a mean-field microkinetic model on optB88-vdW//rev-vdW-DF2 (worse than guessing on published processes) gives thermal ALD of Cu on Cu(111) from Cu(P(CH3)3)Cp, then O2, then NH3 (doses: 10 Pa for 2 s then 100 Pa for 10 s then 100 Pa for 10 s, with 5 s purges) (remark: this model missed its lab check; the precursor already loosens a ligand as it lands; the model has no sink for the precursor's carbon, so any that stays limits growth; saturation is unsure, as dense layers rebuild the surface; self-limited growth) a net Cu gain per ALD cycle at a substrate temperature of 400 °C of 2.3 atoms/nm².